Simulation summary

Q: What does r2SCAN give for a Ga atom (bonded to 4 O; 3.90 Å from the defect) at an O vacancy holding one H (charge +1; as H on metal; the missing O was bonded to 1 In and 2 Ga; nearest metals Ga at 1.8 Å, Ga at 1.8 Å, In at 2.2 Å, Zn at 3.4 Å and In at 3.4 Å) in low-density a-InGaZnO₄ (ρ = 5.53 g/cm³) (remark: such values missed their lab check; a learned potential made the glass)?
A: The C_Q(⁷¹Ga) is 16.2 MHz and the electric-field-gradient (EFG) asymmetry η is 0.64.